Computed values

TiN(001)/m-HfO2(010)/TiN(001) stack with 7.5 excess O nm⁻² and an interstitial F, 0.6 Å from the electrode's outer plane at interface 1, 9.4×10¹³ per cm² by GGA-PBEsol (remark: one site in one model) → number of Bader electrons that the electrode gains from the defect -0.87, Bader charge of the F atom -0.77 e